{"formula": "titanium dichloride (TiCl2)", "sg": "Fmm2, #42", "case": "2D sheet, 4-layer", "xc": "DFT (LDA)", "electron affinity [eV]": 3.6}
{"formula": "HfSnS4", "sg": "Pmc21", "case": "sheet, 2 layers", "xc": "vdW-DF-cx", "electron affinity [eV]": 6.2}